At the r2SCAN+rVV10 level, an individual Mo ad-atom on Mo(110) whose topmost layer has one in four atoms replaced by Ir (remark: not checked against measurements; the added element's arrangement is assumed) shows an activation barrier for atomic exchange between the adatom and the surface layer of 1.795 eV.

According to r2SCAN meta-GGA, Ni at the Mo(110)/Si-terminated 3C-SiC(111) coincidence interface (one solute atom per 0.84 nm², matched at 6:5 surface cells, rotated by 19.5°, SiC strained by 2.3% and 0.2%) (remark: not checked against measurements; an idealized interface, with no sites tried inside the SiC) has a solute binding energy at the most stable site relative to a substitutional site in bulk Mo, negative if bound of -0.79 eV.

According to PBEsol on rescaled r2SCAN geometries, a self-supporting film (orientation (101̄1), thickness 0.74 nm) of hexagonal vanadium disilicide (VSi₂) in P6₂22, no. 180 (16 atomic layers, both faces Si-terminated and cut 0.60 Å above the next Si layer, 300 K, current along [1-210]) (remark: not checked against measurements; functionals differ widely on its moments) has a ballistic conductance per width G/W at -0.2 eV relative to the Fermi level of 2.91 G₀/nm, a ballistic conductance per width G/W at -0.1 eV relative to the Fermi level of 2.81 G₀/nm, a ballistic conductance per width G/W at +0.1 eV relative to the Fermi level of 1.90 G₀/nm and a ballistic conductance per width G/W at +0.2 eV relative to the Fermi level of 1.51 G₀/nm.

According to LAK on r2SCAN geometries, an O atom (bonded to 1 In and 2 Ga at 1.84 to 2.09 Å) in amorphous In-Ga oxide (In:Ga = 1:2) (defect-free, quenched sample 4) (remark: such values missed their lab check; a learned potential made the glass) has a ¹⁷O C_Q of 4.43 MHz.

At the r2SCAN ΔSCF on r2SCAN+rVV10 geometries level, a Cl atom (bonded to Zr; accepting an H bond from O; one of 4 alike) of intact adsorbed ZrCl4 on hydroxylated MgO(111) surface with 13.1 bridging OH groups per nm² (coverage 1.09 per nm²) (remark: not checked against measurements) shows a Cl 2p3/2 binding energy shift relative to Cl bonded to Zr in gas-phase ZrCl₄ of -5.35 eV, a ΔBE_initial(Cl 2p3/2) vs. Cl bonded to Zr in ZrCl₄(g) of -4.45 eV and a final-state contribution to the Cl 2p3/2 core-level shift relative to Cl bonded to Zr in gas-phase ZrCl₄ of -0.90 eV.

At the HISS level, B on Ge's site next to S on Ge's site in diamond-cubic Ge in Fd-3m (net spin 0 μB at charge +1 and 1 μB at charge 0) (remark: other motions may carry the capture; the carrier moves to other atoms on the way, and a lower barrier may exist; such barriers missed their lab check, and real ones can be far lower) shows a Marcus barrier for electron capture in charge state +1 of 0.07 eV.

According to r2SCAN ΔSCF on HSE06 geometries, a Si atom (bonded to 4 O at 1.56 to 1.83 Å; 2.9 Å from the defect's centre; 3.4 Å into the amorphous SiO2 from the interface at the C face (000-1) of 4H-SiC) at an O vacancy (charge +2; 4.3 Å into the amorphous SiO2 from the interface at the C face (000-1) of 4H-SiC) in a stack of nitrided SiO2 on the polar faces of 4H-SiC (remark: atoms' shifts narrowly missed their lab check; one small model of the interface; atoms move off their sites; a final state kept from drawing electrons into an empty level; the frozen core made Si's shifts 12% too large in test molecules) has a change in the same atom's Si 2p binding energy on introducing the defect of 2.28 eV.

According to DD-PBE0 on HSE06 geometries, Cl on O's site next to Si on Al's site in α-Al2O3 in R-3c (charge +1, spin 1/2, about C1 symmetry, nucleus: Al with 5 O at 1.78 to 2.01 Å and 1 Cl at 2.12 Å, 4.1 Å from the atom with the most spin) (remark: this charge is never the stable one; the isotropic part lacks core polarization) has an a_iso(²⁷Al) of 19.1 MHz and a b(²⁷Al) = (A∥ − A_iso)/2 of 1.50 MHz.

At the GGA-PBEsol level, the band of the O-H stretch of OH bonded to Ga and In (one mode per cell) at the reacting site before the step O-H* + SiH3(NiPr2) → O-SiH3* + HNiPr2 on a-InGaZnO₄ with 6.9 surface OH sites per nm² (1.2 nm² cell) (remark: not checked against measurements; one small patch, and a learned potential made the glass; rough, from few k-points) shows an infrared intensity per cell, sum of the two in-plane polarizations of 37 km/mol.

At the r2SCAN+rVV10 level, the band of the C-C stretch of CH bonded to two C and W (mixed with the bend of CH bonded to two C and W; the higher in wavenumber of 2 such; 2 modes per cell) at the reacting site after the step RuCp2 → Ru(C5H5)* + C5H5* on bare W(110) surface (1.1 nm² cell) (remark: such values missed their lab check in r2SCAN+rVV10; the product may have lower forms) shows an intensity-weighted centroid of the harmonic frequencies of 1219 1/cm and a harmonic wavenumber with deuterium substituted for hydrogen of 1176 1/cm.

At the r2SCAN on r2SCAN+rVV10 geometries level, the reaction Hf-O + H2 → Hf-H + H-O of one molecule with one Hf-O bond in amorphous Hf2Si2O5N2 (at one 2.11 Å bond picked as typical, with the attacked Hf bonded to 4 O and 2 N, and the leaving O to 1 Si and 2 Hf at angles of 97° and 100° to the bond) (remark: barely checked against measurements; a learned potential made the glass; other bonds change too; probably about 0.2 eV too low, to judge by coupled cluster on molecules; the search is unsure in glasses with a metal) shows an energy of the transition state with respect to the separated reactants (free molecule and glass) of 2.69 eV.

At the optB88-vdW//rev-vdW-DF2 level, the reaction Ni(iPr-amd)2* + H* → Ni(iPr-amd)* + HiPr-amd* on Si-terminated NiSi2(111) (HiPr-amd: N,N'-diisopropylacetamidine, iPr-amd: N,N'-diisopropylacetamidinate) (remark: the same calculation in rev-vdW-DF2 missed its lab check; the path may rise further; only an estimate, as no saddle converged) shows a transition-state energy relative to the separately adsorbed reactants of 1.73 eV.

According to transition-state theory on rev-vdW-DF2 with r2SCAN+rVV10's prefactor, a single Pd adatom on monolayer h-BN (remark: the same calculation in r2SCAN+rVV10 missed its lab check on barriers) has a per-path rate constant for hopping in the lowest-barrier direction at 25 °C of 5.2e+08 s⁻¹, a per-path rate constant for hopping in the lowest-barrier direction at 100 °C of 2.5e+09 s⁻¹, a per-path rate constant for hopping in the lowest-barrier direction at 250 °C of 1.6e+10 s⁻¹ and a per-path rate constant for hopping in the lowest-barrier direction at 400 °C of 4.2e+10 s⁻¹.

According to r2SCAN+rVV10, the reaction Si-OH + CH3OH → Si-OCH3 + H2O of one molecule with one Si-OH bond in amorphous Si₃₆O₇₅H₆ cell representing SiO₂ with one OH per six silicon atoms (at one 1.62 Å bond picked for a low product, with the attacked Si bonded to 4 O, and the leaving O to 1 H and 1 Si at an angle of 115° to the bond, at the transition state) (remark: the glass is a bond-switching model) has an imaginary-mode wavenumber with the rest of the host held rigid of 804 1/cm, a separation between the Si under attack and the departing O of 1.80 Å, a distance from the molecule-derived O to the attacked Si site of 1.82 Å, a d(O_molecule–H_transferred) of 1.32 Å and an O(leaving)–H(transferred) distance of 1.13 Å.

According to r2SCAN+rVV10//rev-vdW-DF2, the elementary step Al(N(CH₃)₂)3(ads) → Al(N(CH₃)₂)2(ads) + N(CH₃)₂(ads) on Cl-precovered Al₃Sc(111) (mixed Al–Sc termination, 6.9 Cl nm⁻²) (2.03 nm² cell) (remark: the same calculation in rev-vdW-DF2 missed its lab check on clean surfaces' barriers; the layer rearranges into a higher form than its reference, and a lower one may exist) has an activation energy from the adsorbed reactant of 0.54 eV.

According to HSE06-D3(BJ)//r2SCAN+rVV10, the reaction NH3(g) + C2H5* → NH2* + C2H6(g) (exchange with a surface group; the molecule's H atom bonds to the surface group's C atom, and the rest of the molecule stays on the surface) at a surface In atom on (0001) surface of InN, hydrogen-terminated away from the reaction site (H on three top atoms in four, a neighbouring In bears H, 1.30 nm² cell) (remark: not checked against measurements) has an activation energy from the adsorbed state of 1.51 eV, an ETS − E(separated reactants) of -0.08 eV and an Eb,rev referenced to the adsorbed products of 0.52 eV.